Computed values

Crystal  Space group  Theory  Remark  Energy of mixing from Sn and Si in the I41/amd structure [meV/atom]
Sn3Si5  I-42m, No. 121  GGA-PBEsol  doubtful: the cell and its end members may not have kept one structure  175.6